PET-MAD-S 1.6 (machine-learned potential) run on Zr3CP [Cmcm, #63] finished: bulk modulus = 142 GPa
GGA-PBEsol run on Sc3SiSe2 [C2/c] finished: bulk modulus = 87 GPa
GGA-PBEsol run on GaZn4Pt5 [P4/mmm, #123] finished: bulk modulus = 203 GPa
GGA-PBEsol run on Cr2Co2Ni3Pt [Fmmm] (remark: doubtful) finished: bulk modulus = 226 GPa